Relaxed structures from a DFT study of a Si vacancy near the interface of SiO2 on 4H-SiC(1-100)

They can include metastable forms and reference structures, such as a clean host or a free molecule. Learned potentials proposed many of the starting structures, and made any amorphous part.

A periodic cell (C80H4O69Si111, net moment 2 μB), relaxed in r2SCAN:
264
Lattice="12.3112 0 0 0 10.0772 0 -0.1149 0.7693 25.09" pbc="T T T"
C 4.609 7.19 0.147
Si 7.632 5.169 0.18
Si 4.53 5.276 0.163
C 7.769 7.071 0.196
C 1.487 7.184 0.228
H 3.04 10.023 0.171
Si 10.751 5.144 0.343
Si 1.475 5.3 0.296
C 10.745 7.036 0.367
C 6.083 4.581 1.045
Si 6.17 7.771 1.043
Si 6.119 2.704 1.124
Si 2.997 2.783 1.073
C 9.158 4.54 1.125
Si 3.054 7.758 1.118
Si 9.189 2.696 1.222
Si 12.29 2.651 1.151
C 12.302 4.537 1.166
C 3.03 4.674 1.166
Si 9.219 7.76 1.194
Si 12.284 7.763 1.179
C 3.038 9.615 1.191
C 6.176 9.649 1.152
C 12.236 9.64 1.189
C 9.197 9.654 1.178
C 4.533 2.023 1.758
Si 1.503 0.192 2.036
Si 4.591 0.19 2.009
C 1.525 2.087 2.016
Si 7.666 0.186 2.089
Si 10.727 0.186 2.095
C 7.636 2.086 2.066
C 10.745 2.082 2.071
C 6.163 7.126 2.844
Si 6.128 5.214 2.863
Si 9.189 5.212 2.912
Si 12.284 5.205 2.941
Si 3.034 5.251 2.929
C 3.052 7.15 2.907
C 9.218 7.106 2.945
C 12.289 7.103 2.938
Si 1.524 2.725 3.785
Si 7.662 2.717 3.817
Si 10.751 2.707 3.83
C 1.513 4.604 3.833
C 7.653 4.597 3.799
C 10.734 4.592 3.814
C 4.587 4.809 3.807
Si 1.516 7.747 3.819
Si 4.611 7.746 3.779
Si 7.675 7.732 3.809
Si 10.754 7.733 3.835
C 1.506 9.632 3.817
C 7.68 9.613 3.843
C 4.607 9.656 3.801
C 10.744 9.622 3.853
Si -0.02 0.186 4.72
Si 3.06 0.174 4.697
Si 6.14 0.17 4.72
Si 9.209 0.181 4.734
C -0.019 2.084 4.707
C 9.217 2.08 4.719
C 2.912 2.028 4.783
C 6.297 2.006 4.814
Si 1.512 5.227 5.614
Si 4.593 5.228 5.602
Si 7.662 5.225 5.587
Si 10.742 5.225 5.597
C 1.518 7.122 5.606
C 4.604 7.137 5.581
C 7.672 7.116 5.59
C 10.752 7.117 5.61
Si -0.025 2.708 6.485
Si 3.064 2.721 6.49
Si 6.128 2.714 6.492
Si 9.214 2.705 6.497
C 3.057 4.603 6.504
C 6.125 4.595 6.476
C 9.208 4.595 6.484
C 12.275 4.597 6.498
Si -0.025 7.744 6.503
Si 3.063 7.742 6.489
Si 6.14 7.742 6.484
Si 9.212 7.744 6.492
C -0.024 9.633 6.498
C 3.054 9.627 6.485
C 6.137 9.62 6.495
C 9.217 9.633 6.506
C 4.595 2.077 7.345
C 1.502 2.083 7.37
C 7.678 2.081 7.381
C 10.758 2.09 7.4
Si 1.514 10.264 7.378
Si 4.596 10.256 7.361
Si 7.676 10.263 7.38
Si 10.756 10.267 7.398
Si 6.127 5.225 8.248
Si 3.058 5.226 8.293
Si 9.212 5.228 8.268
Si 12.267 5.227 8.285
C -0.033 7.12 8.291
C 3.066 7.118 8.277
C 6.149 7.114 8.255
C 9.214 7.122 8.272
Si 1.492 2.7 9.141
Si 4.598 2.705 9.098
Si 7.673 2.709 9.143
C 7.661 4.596 9.11
C 4.601 9.617 9.132
Si 10.757 2.714 9.193
C 1.493 4.59 9.158
C 4.612 4.594 9.179
C 10.732 4.606 9.215
Si 1.517 7.745 9.16
Si 4.626 7.733 9.152
Si 7.68 7.748 9.161
Si 10.735 7.75 9.188
C 1.506 9.631 9.161
C 7.685 9.633 9.155
C 10.761 9.639 9.18
C 3.056 2.048 9.927
C 6.115 2.071 9.975
C 9.205 2.08 10.038
Si 3.064 10.227 10.018
Si 6.133 10.263 10.006
C -0.011 2.099 10.119
Si -0.019 10.272 10.091
Si 9.222 10.274 10.056
Si 1.487 5.237 10.926
Si 7.652 5.236 10.857
C 1.522 7.128 10.939
C 4.667 7.114 10.94
C 7.685 7.134 10.947
Si 4.651 5.221 10.994
Si 10.722 5.259 11.025
C 10.716 7.152 11
Si 3.039 2.7 11.625
Si 6.072 2.676 11.728
Si 9.216 2.687 11.81
C 3.036 4.588 11.756
C 9.126 4.563 11.786
Si 3.112 7.698 11.786
Si -0.026 7.766 11.817
Si 6.177 7.801 11.841
C 3.077 9.569 11.804
C 6.141 9.675 11.774
C 9.225 9.694 11.847
Si -0.012 2.756 11.938
C 6.211 4.55 11.87
C -0.042 4.651 11.934
Si 9.18 7.817 11.885
C -0.017 9.628 11.889
C 4.519 2.089 12.603
C 7.609 2.116 12.645
C 1.614 2.05 12.66
C 10.74 2.088 12.731
Si 1.57 10.222 12.697
Si 4.594 10.275 12.664
Si 7.652 10.328 12.685
Si 10.765 10.291 12.8
O 8.702 4.945 13.159
O 3.28 6.926 13.241
O 12.243 7.108 13.32
Si 7.158 4.449 13.535
Si 2.989 5.334 13.463
O 6.385 7.491 13.47
O 8.977 7.561 13.519
Si 0.08 5.508 13.62
H 10.674 2.476 13.757
O 7.313 2.835 13.899
O 2.125 2.52 13.963
Si 3.769 2.773 14.137
H 4.628 9.817 14.069
O 1.559 5.245 14.205
O 1.718 9.718 14.229
O 7.613 9.717 14.2
O 4.006 4.402 14.336
Si 7.657 8.087 14.346
O 10.821 9.821 14.371
O 11.366 5.09 14.794
O 6.651 5.123 14.877
O 4.209 2.074 15.5
O 2.79 7.745 15.746
Si 1.754 9 15.673
O 7.647 7.807 15.94
Si 11.183 9.408 15.9
O 0.231 8.517 15.971
Si 11.318 4.687 16.36
Si 6.105 5.167 16.395
O 11.003 3.1 16.45
O 5.073 6.418 16.456
O 9.95 8.672 16.609
O 11.509 0.618 16.802
Si 3.986 7.534 16.834
O 2.273 10.102 16.758
Si 4.192 2.843 16.925
O 5.479 3.791 16.973
O 2.946 3.865 17.074
O 0.438 4.939 17.114
O 10.111 5.462 17.084
O 4.619 9.036 17.099
Si 8.5 8.352 17.248
O 7.41 5.278 17.292
Si 11.687 2.041 17.466
O 0.926 2.433 17.701
Si 3.58 10.156 17.73
Si 1.522 3.938 17.814
O 4.159 1.581 17.948
Si 8.795 5.541 18.025
O 7.768 9.643 17.96
O 3.251 7.106 18.22
O 8.674 7.15 18.359
O 11.024 2.155 18.928
O 8.901 4.371 19.161
O 3.18 9.596 19.199
O 1.795 4.358 19.348
Si 8.015 10.212 19.495
Si 3.334 8.017 19.562
O 9.591 9.806 19.611
O 7.886 1.794 19.778
O 4.819 7.779 20.145
Si 8.56 3.252 20.32
O 11.697 8.174 20.325
Si 11.28 2.17 20.529
O 2.088 7.601 20.476
O 7.014 9.323 20.47
Si 10.675 9.386 20.732
Si 1.193 4.361 20.846
O 11.541 0.651 21.039
O 0.2 3.095 21.002
O 0.365 5.75 21.041
O 9.903 2.79 21.107
Si 0.604 7.355 21.059
Si 6.112 8.073 21.064
O 6.937 6.681 21.232
O 7.778 4.181 21.436
O 2.435 4.184 21.904
O 9.681 8.979 21.933
Si 7.802 5.651 22.155
O 9.245 6.428 22.34
O 5.494 8.346 22.527
O 0.605 7.916 22.562
Si 9.381 7.894 23.058
O 2.935 8.963 23.108
Si 2.726 4.533 23.456
Si 1.402 8.796 23.637
Si 4.473 8.931 23.61
O 4.092 5.417 23.742
O 7.314 5.473 23.706
O 0.772 10.313 23.682
O 4.963 10.499 23.738
O 7.652 0.887 23.851
O 10.494 0.865 23.884
O 1.45 5.459 23.875
O 8.004 8.242 23.895
H 10.691 5.494 24.024
O 10.656 8.128 24.04
Si 6.178 1.117 24.548
O 2.79 3.275 24.513
Si 11.981 1.039 24.56
Si 9.072 1.201 24.597
O 6.005 2.736 24.723
O -0.107 2.659 24.76
O 9.081 2.823 24.812

A periodic cell (C80H4O69Si111, charge -2, net moment 2 μB), relaxed in r2SCAN:
264
Lattice="12.3112 0 0 0 10.0772 0 -0.1149 0.7693 25.09" pbc="T T T"
Si 7.62 5.16 0.197
Si 4.529 5.274 0.172
C 7.767 7.063 0.201
C 1.487 7.187 0.234
C 4.609 7.196 0.151
H 3.031 10.023 0.182
Si 1.482 5.299 0.303
Si 10.747 5.137 0.359
C 10.746 7.03 0.374
C 6.077 4.576 1.038
Si 6.055 2.669 1.124
Si 3.056 2.751 1.09
C 9.154 4.533 1.13
Si 3.057 7.763 1.136
Si 6.17 7.785 1.054
C 6.178 9.654 1.149
Si 12.297 2.645 1.165
Si 9.17 2.684 1.237
C 12.303 4.534 1.167
C 3.028 4.674 1.155
Si 9.216 7.759 1.199
Si 12.284 7.762 1.186
C 3.036 9.611 1.2
C 9.199 9.65 1.186
C 12.234 9.637 1.197
C 4.525 2.046 1.777
Si 1.512 0.194 2.043
Si 4.582 0.267 2.001
C 1.525 2.082 2.017
Si 7.656 0.194 2.094
Si 10.725 0.188 2.103
C 7.625 2.085 2.071
C 10.741 2.081 2.077
C 6.166 7.119 2.843
Si 3.055 5.224 2.927
Si 6.114 5.198 2.864
Si 9.181 5.204 2.92
Si 12.292 5.196 2.946
C 3.053 7.133 2.912
C 9.216 7.103 2.948
C 12.29 7.098 2.943
Si 1.55 2.703 3.793
Si 7.611 2.696 3.837
Si 10.747 2.7 3.838
C 1.518 4.592 3.834
C 7.651 4.592 3.801
C 10.736 4.59 3.816
C 4.596 4.773 3.805
Si 1.525 7.745 3.815
Si 7.666 7.74 3.804
Si 10.753 7.733 3.832
Si 4.613 7.754 3.773
C 1.507 9.624 3.822
C 4.607 9.643 3.792
C 7.672 9.617 3.847
C 10.742 9.62 3.86
Si -0.016 0.189 4.715
Si 3.073 0.19 4.687
Si 6.119 0.225 4.707
Si 9.198 0.191 4.727
C -0.022 2.084 4.708
C 9.217 2.085 4.718
C 2.909 2.015 4.797
C 6.242 2.031 4.798
Si 1.522 5.218 5.606
Si 4.601 5.211 5.579
Si 7.656 5.22 5.578
Si 10.742 5.221 5.593
C 1.52 7.116 5.609
C 4.605 7.127 5.584
C 7.671 7.116 5.592
C 10.752 7.115 5.613
Si 6.13 2.694 6.448
Si -0.021 2.701 6.479
Si 3.066 2.703 6.469
Si 9.206 2.7 6.489
C 3.061 4.594 6.504
C 6.129 4.591 6.481
C 9.209 4.594 6.486
C 12.277 4.594 6.499
Si -0.021 7.743 6.494
Si 3.071 7.741 6.479
Si 6.135 7.748 6.473
Si 9.207 7.746 6.483
C -0.023 9.631 6.502
C 3.056 9.62 6.488
C 6.134 9.622 6.494
C 9.215 9.633 6.509
C 1.5 2.082 7.385
C 4.598 2.073 7.353
C 7.68 2.085 7.398
C 10.758 2.089 7.405
Si 1.52 10.266 7.368
Si 4.597 10.257 7.35
Si 7.668 10.273 7.368
Si 10.755 10.268 7.389
Si 6.13 5.221 8.233
Si 3.062 5.219 8.278
Si 9.211 5.226 8.258
Si 12.27 5.223 8.276
C -0.032 7.118 8.293
C 3.067 7.113 8.281
C 6.151 7.113 8.258
C 9.215 7.121 8.274
Si 1.491 2.696 9.135
Si 4.601 2.7 9.086
Si 7.677 2.706 9.137
C 7.663 4.596 9.115
Si 4.628 7.731 9.144
C 4.601 9.614 9.136
Si 10.757 2.711 9.187
C 1.495 4.587 9.16
C 4.615 4.591 9.182
C 10.733 4.605 9.217
Si 1.521 7.743 9.152
Si 7.679 7.749 9.153
Si 10.736 7.749 9.18
C 1.507 9.628 9.164
C 7.686 9.633 9.157
C 10.761 9.638 9.182
C 3.057 2.046 9.932
C 6.117 2.069 9.981
C 9.209 2.08 10.049
Si 3.066 10.226 10.01
Si 6.134 10.262 9.999
Si 9.221 10.274 10.049
C -0.012 2.098 10.127
Si -0.018 10.271 10.083
Si 1.489 5.235 10.916
Si 7.654 5.235 10.851
C 1.523 7.126 10.942
C 4.669 7.112 10.944
Si 4.653 5.218 10.983
Si 10.722 5.257 11.017
C 7.687 7.133 10.951
C 10.717 7.151 11.002
Si 3.04 2.698 11.618
Si 6.074 2.675 11.722
Si 9.218 2.687 11.809
C 3.037 4.586 11.757
C 9.128 4.563 11.79
Si 3.114 7.696 11.782
Si -0.025 7.763 11.812
Si 6.178 7.8 11.838
C 3.077 9.567 11.808
C 6.143 9.674 11.778
C 9.226 9.693 11.85
Si -0.012 2.753 11.933
C 6.212 4.549 11.874
C -0.041 4.649 11.933
Si 9.181 7.816 11.881
C -0.016 9.626 11.891
C 4.521 2.09 12.606
C 7.61 2.117 12.649
C 1.615 2.05 12.661
C 10.741 2.088 12.738
Si 1.57 10.223 12.689
Si 4.595 10.275 12.66
Si 7.654 10.328 12.682
Si 10.765 10.291 12.793
O 8.704 4.944 13.167
O 3.277 6.925 13.246
O 12.246 7.107 13.323
Si 7.159 4.447 13.529
Si 2.987 5.332 13.456
O 6.387 7.493 13.476
O 8.982 7.563 13.523
Si 0.083 5.506 13.608
H 10.677 2.472 13.765
O 7.316 2.836 13.907
O 2.125 2.515 13.969
Si 3.768 2.773 14.13
H 4.627 9.823 14.069
O 1.56 5.243 14.207
O 1.711 9.728 14.232
O 7.617 9.721 14.204
O 4.002 4.403 14.341
Si 7.661 8.091 14.342
O 10.821 9.825 14.373
O 11.37 5.089 14.79
O 6.657 5.12 14.881
O 4.205 2.081 15.502
O 2.788 7.755 15.747
Si 1.753 9.01 15.669
O 7.653 7.813 15.941
Si 11.184 9.415 15.898
O 0.233 8.524 15.98
Si 11.31 4.69 16.352
Si 6.1 5.175 16.39
O 5.073 6.431 16.448
O 10.997 3.103 16.453
O 9.956 8.678 16.616
O 11.509 0.625 16.804
Si 3.987 7.546 16.831
O 2.27 10.11 16.759
Si 4.181 2.855 16.922
O 5.468 3.805 16.976
O 2.935 3.875 17.076
O 0.425 4.945 17.119
O 10.095 5.463 17.067
O 4.62 9.05 17.093
Si 8.504 8.357 17.249
O 7.394 5.29 17.304
Si 11.683 2.046 17.471
O 0.923 2.441 17.701
Si 3.578 10.165 17.729
Si 1.513 3.949 17.821
O 4.151 1.594 17.947
Si 8.79 5.543 18.024
O 7.774 9.646 17.965
O 3.258 7.118 18.217
O 8.68 7.152 18.357
O 11.023 2.161 18.931
O 8.905 4.365 19.148
O 3.183 9.604 19.197
O 1.788 4.37 19.349
Si 8.019 10.213 19.507
Si 3.341 8.023 19.566
O 9.595 9.814 19.618
O 7.886 1.799 19.775
O 4.83 7.789 20.13
Si 8.555 3.259 20.324
O 11.709 8.194 20.315
Si 11.279 2.181 20.536
O 2.091 7.605 20.466
O 7.014 9.326 20.471
Si 10.679 9.392 20.745
Si 1.192 4.383 20.857
O 11.543 0.663 21.037
O 0.194 3.115 20.993
O 0.355 5.771 21.026
O 9.899 2.8 21.104
Si 0.608 7.374 21.068
Si 6.11 8.077 21.081
O 6.933 6.684 21.229
O 7.771 4.195 21.418
O 2.43 4.216 21.9
O 9.688 8.972 21.933
Si 7.804 5.661 22.165
O 9.251 6.433 22.307
O 5.475 8.351 22.524
O 0.614 7.946 22.556
Si 9.386 7.886 23.068
O 2.938 8.981 23.11
Si 2.711 4.55 23.474
Si 4.475 8.95 23.635
O 4.085 5.43 23.734
O 7.331 5.477 23.704
Si 1.41 8.809 23.66
O 0.769 10.32 23.683
O 4.987 10.509 23.726
O 7.675 0.853 23.843
O 10.498 0.852 23.883
O 1.439 5.499 23.857
O 8.003 8.215 23.884
H 10.681 5.498 24.034
O 10.662 8.114 24.039
O 2.736 3.291 24.497
Si 11.979 1.039 24.577
Si 6.201 1.133 24.555
Si 9.076 1.192 24.609
O 6.118 2.752 24.685
O 12.188 2.659 24.764
O 9.098 2.814 24.819

A periodic cell (C80H4O69Si111, net moment 2 μB), relaxed in r2SCAN:
264
Lattice="12.3112 0 0 0 10.0772 0 -0.1149 0.7693 25.09" pbc="T T T"
Si 7.595 5.167 0.212
Si 4.505 5.288 0.188
C 7.734 7.079 0.23
C 1.47 7.207 0.247
C 4.586 7.204 0.166
H 3.055 10.063 0.202
Si 1.45 5.314 0.311
Si 10.707 5.148 0.369
C 10.714 7.045 0.388
Si 2.979 2.812 1.141
C 6.049 4.582 1.08
Si 3.044 7.786 1.141
Si 6.134 7.774 1.089
Si 12.248 2.667 1.158
C 9.116 4.544 1.165
C 12.27 4.552 1.175
C 2.999 4.698 1.182
Si 9.188 7.766 1.223
Si 12.259 7.774 1.193
C 3.037 9.663 1.226
C 6.13 9.667 1.23
C 9.153 9.663 1.22
C 12.204 9.652 1.198
Si 6.028 2.718 1.286
Si 9.111 2.707 1.331
Si 1.474 0.214 2.039
C 1.481 2.104 2.021
Si 10.699 0.193 2.115
Si 4.564 0.255 2.103
C 10.708 2.087 2.094
Si 7.631 0.194 2.155
C 7.545 2.091 2.24
C 4.463 2.204 2.208
Si 3.018 5.25 2.944
Si 6.075 5.165 2.904
Si 9.163 5.21 2.94
C 3.054 7.143 2.925
C 6.13 7.083 2.884
Si 12.265 5.216 2.951
C 9.209 7.102 2.966
C 12.285 7.116 2.951
C 4.184 2.874 3.594
Si 1.504 2.73 3.792
C 4.516 4.413 3.78
C 1.489 4.611 3.836
C 7.631 4.603 3.834
C 10.719 4.592 3.828
Si 4.605 7.746 3.794
Si 7.666 7.706 3.834
Si 10.75 7.734 3.848
Si 1.519 7.763 3.828
C 4.609 9.637 3.834
C 1.515 9.66 3.821
Si 10.738 2.705 3.851
C 7.69 9.588 3.878
C 10.745 9.62 3.866
Si 7.602 2.722 4.043
C 3.155 2.183 4.555
Si -0.018 0.189 4.725
Si 3.085 0.236 4.669
C -0.018 2.085 4.711
Si 9.22 0.169 4.758
C 9.223 2.062 4.76
Si 6.153 10.196 4.751
Si 1.515 5.23 5.611
Si 4.593 5.164 5.557
Si 7.677 5.233 5.603
Si 10.751 5.222 5.605
C 1.526 7.125 5.606
C 4.616 7.08 5.556
C 7.695 7.11 5.61
C 10.764 7.111 5.618
Si 6.279 2.7 6.325
Si 3.115 2.72 6.392
Si 0.003 2.706 6.479
Si 9.261 2.692 6.518
C -0.024 4.595 6.499
C 3.065 4.595 6.485
C 6.141 4.587 6.452
C 9.226 4.585 6.493
Si -0.012 7.742 6.505
Si 3.081 7.739 6.463
Si 6.153 7.705 6.48
Si 9.232 7.735 6.505
C -0.006 9.628 6.497
C 3.076 9.645 6.452
C 6.161 9.584 6.513
C 9.242 9.617 6.52
C 4.682 2.073 7.211
C 1.563 2.078 7.304
Si 4.623 10.256 7.332
C 7.719 2.053 7.356
C 10.802 2.081 7.409
Si 7.703 10.241 7.385
Si 1.54 10.261 7.358
Si 10.782 10.259 7.404
Si 6.143 5.205 8.226
Si -0.026 5.222 8.281
Si 3.079 5.22 8.267
Si 9.234 5.219 8.269
C -0.015 7.115 8.289
C 3.086 7.118 8.256
C 6.168 7.094 8.25
C 9.236 7.11 8.278
Si 4.651 2.697 9.013
Si 1.535 2.693 9.091
Si 7.694 2.696 9.115
C 1.518 4.583 9.138
C 4.632 4.581 9.148
C 7.68 4.582 9.093
Si 1.539 7.74 9.145
Si 4.647 7.726 9.132
C 1.53 9.627 9.142
C 4.623 9.614 9.106
Si 10.789 2.707 9.19
C 10.755 4.598 9.215
Si 7.699 7.734 9.157
Si 10.756 7.741 9.191
C 7.709 9.618 9.153
C 10.785 9.629 9.18
C 3.105 2.042 9.867
C 6.139 2.06 9.938
C 9.229 2.071 10.02
Si 3.091 10.221 9.992
Si 6.155 10.254 9.987
C 0.032 2.092 10.09
Si 0.009 10.264 10.078
Si 9.245 10.264 10.051
Si 7.671 5.224 10.841
Si 1.51 5.228 10.908
C 1.544 7.12 10.923
C 4.687 7.105 10.919
C 7.705 7.122 10.941
Si 4.672 5.21 10.965
Si 10.744 5.251 11.022
C 10.736 7.143 11
Si 3.075 2.692 11.578
Si 6.093 2.668 11.694
C 3.061 4.579 11.731
Si 9.238 2.679 11.792
C 6.229 4.54 11.846
C 9.145 4.554 11.774
Si 3.135 7.689 11.766
Si -0.002 7.756 11.809
Si 6.196 7.792 11.827
C 3.101 9.562 11.78
C 6.162 9.666 11.755
C 9.247 9.685 11.841
Si 0.021 2.748 11.909
C -0.016 4.643 11.925
Si 9.198 7.808 11.882
C 0.007 9.619 11.877
C 1.647 2.04 12.62
C 4.544 2.081 12.572
C 7.628 2.109 12.621
Si 4.616 10.268 12.642
C 10.77 2.081 12.704
Si 1.596 10.214 12.675
Si 7.671 10.321 12.669
Si 10.788 10.286 12.788
O 8.715 4.937 13.145
O 3.303 6.917 13.222
O -0.038 7.097 13.312
Si 3.015 5.324 13.441
Si 7.17 4.44 13.516
O 6.398 7.49 13.459
O 8.99 7.556 13.515
Si 0.108 5.498 13.615
H 10.711 2.477 13.728
O 2.152 2.515 13.92
O 7.322 2.826 13.874
H 4.645 9.817 14.049
Si 3.794 2.765 14.106
O 1.591 5.233 14.191
O 1.741 9.71 14.209
O 7.625 9.716 14.186
O 4.034 4.393 14.311
Si 7.668 8.086 14.338
O 10.838 9.828 14.364
O 11.404 5.088 14.801
O 6.661 5.118 14.857
O 4.214 2.072 15.479
O 2.798 7.736 15.739
Si 1.769 8.997 15.656
O 7.655 7.814 15.933
Si 11.195 9.413 15.894
O 0.243 8.52 15.958
Si 11.343 4.686 16.369
Si 6.117 5.161 16.376
O 11.027 3.099 16.458
O 5.079 6.407 16.451
O 9.957 8.683 16.604
O 2.289 10.102 16.736
O 11.527 0.618 16.803
Si 3.991 7.524 16.831
Si 4.204 2.837 16.908
O 5.494 3.783 16.951
O 2.96 3.856 17.086
O 0.458 4.934 17.138
O 10.13 5.458 17.089
O 4.629 9.023 17.094
Si 8.507 8.359 17.242
O 7.427 5.275 17.268
Si 11.701 2.037 17.477
O 0.939 2.428 17.728
Si 3.591 10.151 17.713
Si 1.541 3.931 17.839
O 4.181 1.572 17.927
Si 8.804 5.542 18.015
O 7.772 9.646 17.962
O 3.255 7.102 18.22
O 8.68 7.151 18.347
O 11.026 2.144 18.934
O 8.892 4.379 19.162
O 3.177 9.599 19.183
O 1.818 4.345 19.375
Si 8.006 10.217 19.5
Si 3.321 8.021 19.558
O 9.578 9.802 19.628
O 7.882 1.802 19.786
O 4.796 7.785 20.163
Si 8.552 3.265 20.326
O 11.671 8.167 20.361
Si 11.273 2.171 20.537
O 2.064 7.622 20.467
O 6.996 9.33 20.469
Si 10.654 9.387 20.758
Si 1.203 4.349 20.871
O 0.198 3.09 21.01
O 11.521 0.653 21.06
O 9.899 2.806 21.107
O 0.381 5.744 21.058
Si 0.594 7.353 21.075
Si 6.088 8.092 21.081
O 6.905 6.697 21.269
O 7.773 4.199 21.444
O 2.428 4.155 21.95
O 9.652 9 21.961
Si 7.779 5.664 22.18
O 9.216 6.45 22.366
O 5.467 8.399 22.537
O 0.603 7.904 22.582
Si 9.351 7.915 23.087
O 2.905 8.996 23.133
Si 2.726 4.52 23.5
Si 4.444 8.956 23.634
O 7.292 5.477 23.732
Si 1.371 8.814 23.654
O 0.704 10.317 23.684
O 4.077 5.43 23.764
O 4.912 10.523 23.799
O 7.569 0.933 23.913
O 10.418 0.916 23.923
O 1.436 5.435 23.904
O 7.977 8.263 23.931
H 10.633 5.499 24.049
O 10.632 8.144 24.062
Si 6.106 1.136 24.638
Si 11.926 1.054 24.572
O 2.838 3.275 24.583
Si 8.997 1.224 24.655
O 12.164 2.675 24.767
O 5.842 2.727 24.909
O 8.945 2.837 24.92
